First-principles data

TaNb2Mo3 (Cmmm, orthorhombic), (010) face, 9.2 Å thick layer by BLYP => density of states within about 0.2 eV of the Fermi level 0.862 states/eV per atom
LaPd8In2 (P-1, triclinic), (010) face, 12.3 Å thick layer by r²SCAN => density of states within about 0.2 eV of the Fermi level 0.388 states/eV per atom
NiPt, (001) film, thickness ~8 Å, Fe replacing the outermost Ni atoms by HSE (remark: doubtful: the cells may be in different spin or electronic states, so their differences needn't come from the stated change) => density of states within about 0.2 eV of the Fermi level 0.441 states/eV per atom, spin polarisation near the Fermi level -56.88 %, largest spin moment on one atom 3.642 μB
CaIr2Zn4 (I4/mmm, tetragonal), (101) face, 12.3 Å thick layer by r²SCAN+SOC => density of states within about 0.2 eV of the Fermi level 0.549 states/eV per atom